We ran r2SCAN ΔSCF on r2SCAN+rVV10 geometries on a surface O atom (bonded to 3 Hf, and to Si of the adsorbate; 1.4 Å below the adsorbate-free surface's top heavy atom) beside the adsorbed product of the step O-SiH2(NHtBu)* + H2O → O-SiH2(OH)* + tBuNH2 (earlier: SiH2(NHtBu)2 binds at O-H and loses NHtBu as tBuNH2) on hydroxylated monoclinic HfO₂(1̄11) surface (2.3 terminal OH/nm², 2.3 bridging OH/nm²) (adsorbed at a surface density of 0.76 × 10¹⁴ per cm²) (remark: its lab check passed, but had no case like this; the product may have lower forms) and found that its O 1s binding energy (referenced to the vacuum level of the adsorbate-free surface, calibrated to one measured line) is 535.74 eV, its oxygen 1s core-electron binding energy shift (ΔCEBE) from the same level in the substrate is 0.53 eV, its initial-state component of the O 1s binding energy shift with respect to the substrate line is 0.08 eV and its final-state component of the O 1s CLS (referenced to the substrate line) is 0.45 eV.